Simulation summary

r2SCAN meta-GGA run on HfO2 in the tetragonal P42/nmc phase with 6.25% lanthanum and 6.25% tantalum substitution on the cation sublattice, ε_xx = ε_yy = 0% referred to the polar phase's (001) plane, this phase's own lowest-energy orientation, one SQS realization, Hf28La2Ta2O64 (remark: not checked against measurements; the tetragonal cell is distorted, and is tetragonal only on average) finished: mean optical permittivity = 4.71
DFT (PBEsol) run on polar orthorhombic (Pca21) HfO2 with Al on 6.25% of the cation sites, Si on 3.12% of the cation sites and compensating vacancies on 1.56% of the O sites, stress-free, one quasi-random Hf29Al2SiO63 cell (remark: not checked against measurements) finished: mean optical permittivity = 4.99
r2SCAN+rVV10 run on tetragonal (P42/nmc) HfO2 with W on 12.5% of the cation sites and compensating vacancies on 6.25% of the cation sites, stress-free, one quasi-random Hf26W4O64 cell (remark: not checked against measurements; the tetragonal cell is distorted, and is tetragonal only on average) finished: mean optical permittivity = 4.89
r2SCAN+rVV10 run on monoclinic Hf0.5Zr0.5O2, space group P21/c, with Sc on 3.12% and Ta on 3.12% of cation sites, no applied stress, one SQS realization with cell contents Hf15Zr15ScTaO64 (remark: not checked against measurements) finished: mean optical permittivity = 4.76
DFT-LDA run on polar orthorhombic (space group No. 29) ZrO2 co-substituted with Gd (12.5% of cation sites) and Ti (6.25% of cation sites) plus compensating O-site vacancies (3.12% of O sites), no applied stress, one SQS realization with cell contents Zr26Gd4Ti2O62 (remark: not checked against measurements; the polar phase is strongly distorted) finished: mean optical permittivity = 5.43
r2SCAN meta-GGA run on tetragonal (P42/nmc) ZrO2 co-doped with Al on 3.12% and Y on 3.12% of the cation sites, with compensating vacancies on 1.56% of the O sites, no applied stress, one SQS realization with cell contents Zr30AlYO63 (remark: not checked against measurements) finished: mean optical permittivity = 4.97
DFT (PBEsol) run on Sc,F-codoped monoclinic Hf0.5Zr0.5O2 (P21/c) with Sc on 6.25% of cation sites and F on 3.12% of anion sites, no applied stress, one SQS realization with cell contents Hf15Zr15Sc2O62F2 (remark: not checked against measurements) finished: mean optical permittivity = 5.04
DFT-LDA run on tetragonal (P42/nmc) HfO2 with Si on 6.25% of the cation sites, clamped to the polar phase's (001) plane at 0% biaxial strain, in its own lowest orientation, one quasi-random Hf30Si2O64 cell (remark: not checked against measurements; the tetragonal cell is distorted, and is tetragonal only on average) finished: mean optical permittivity = 5.02